* the reaction HCHO* → CH2* + O* on Si-terminated MnP-type RhSi(011) (axes b < a < c): r2SCAN+rVV10//rev-vdW-DF2 (remark: the same calculation in rev-vdW-DF2 missed its lab check) activation energy (Ea) relative to the adsorbed reactant state 1.35 eV, apparent activation barrier, referenced to the gas-phase reactant -0.51 eV
* I-transfer step from adsorbed MoI3 to the Mo(321) surface, MoI3* → MoI2* + I*: optB88-vdW//rev-vdW-DF2 (remark: the same calculation in rev-vdW-DF2 missed its lab check; a bond is so stretched that an adsorbate may be little more than its pieces) activation energy (Ea) relative to the adsorbed reactant state 0.05 eV